Computed values

When Cu2 I6 Te1 (R-3) is calculated with HSE06+D3, the a-axis lattice constant is 7.313 Å, the lattice parameter c is 21.45 Å, the calculated density is 5.096 g/cc and the mean NN distance is 2.580 Å.
When ordered Mg₀.₅Cd₀.₅O (R3m) (at 4 GPa) is calculated with HSE06, the computed bandgap energy is 2.2 eV.